Computed values

* bond cleavage in CH$_{3}$CH$_{2}$I* to yield CH$_{2}$CH$_{2}$I* and H* on Mo(110) with an acetylacetonate adlayer of 2.3 ligands nm⁻², 1.75 nm² cell, acac: acetylacetonate: rev-vdW-DF2 (remark: this method missed its lab check on clean surfaces' barriers; the layer has a lower arrangement that the search missed; the path may rise further; any barrier to entering the layer is left out; only an estimate, as no saddle converged; a reactant or product has no intact minimum; further bonds break past the saddle) transition-state energy relative to the gas-phase reactant -0.68 eV